* indium dopant replacing silicon at site 1 of atomic plane 2 (coordinated by 4 Si) at the interface between silicon and amorphous Ti0.50Si0.50, sample 1: r2SCAN (VASP, relaxed, spin orbit: False) segregation energy E_seg from the bulk -1.07 eV, change in electron Schottky barrier height 0.247 eV, dopant-induced volume change ΔV 4.52 Å3
* sample 4 of the a-Ti0.50(Si,Ge)0.50/Si0.5Ge0.5 contact stack with P in place of Ge in the film (site 6, coordination shell of 7 Ti, 1 Ge and 1 Si): HSE06 (VASP, unrelaxed) segregation energy E_seg from the bulk -1.26 eV, change in electron Schottky barrier height 0.0347 eV
* Sb_Si at the a-Ti0.33(Si,Ge)0.67/Si0.5Ge0.5 contact (sample 4, plane 5, site 1, neighbours: 1 Ge, 3 Si): r2SCAN (VASP, relaxed, force limit: 0.015, k points: 4, spin orbit: False) segregation energy E_seg from the bulk -0.152 eV, change in electron Schottky barrier height -0.799 eV, dopant-induced volume change ΔV 8.74 Å3